Calculated properties

We ran AM05 on SrCaTi2O6 (I-42m, tetragonal) (-3.6% biaxial strain in the (001) plane) and found that its mean clamped-ion dielectric constant is 6.392, its zero-frequency electronic refractive index (directional average) is 2.528 and its birefringence (ne − no) is -0.059.
When cubic SrTiO3 (Pm-3m, cubic) is calculated with DFT-r2SCAN (remark: doubtful), the directionally averaged hole effective mass (harmonic mean) is 1.151 m0.